{"formula": "Sn5Ge10Pb", "sg": "P3m1", "case": "-1% biaxial strain in the (0001) plane", "xc": "r2SCAN meta-GGA", "volume [Å³/atom]": 27.2}
{"formula": "AgZnAlSe3", "sg": "Cm", "case": "Cm order with 57% unlike pairs", "xc": "PET-OMAD-S (machine-learned potential)", "volume [Å³/atom]": 23.6}
{"formula": "TaRhCu2Ni2", "sg": "Imm2", "xc": "PET-OMat-S (machine-learned potential)", "volume [Å³/atom]": 12.5}
{"formula": "ordered Hg0.75Zn0.25S", "sg": "Amm2", "xc": "DFT (PBEsol)", "volume [Å³/atom]": 23.8}